DFT results

| Formula | Case | Theory | Remark | C 1s binding energy (referenced to the vacuum level of the adsorbate-free surface, calibrated to one measured line) [eV] |
|---|---|---|---|---|
| (101) face of alpha-cristobalite SiO2 carrying 4.9 hydroxyls per square nanometre as single silanols | C atom (in C3H9OSi; bonded to 3 H and O) of the adsorbed product of the step O-SiMe3* + H2O2 → O-SiMe2(OMe)* + H2O (earlier: SiMe3(NMe2) binds at O-H and loses NMe2 as HNMe2), θ = 0.61 nm⁻² | r2SCAN ΔSCF on r2SCAN+rVV10 geometries | its lab check passed, but had no case like this; the product may have lower forms | 292.22 |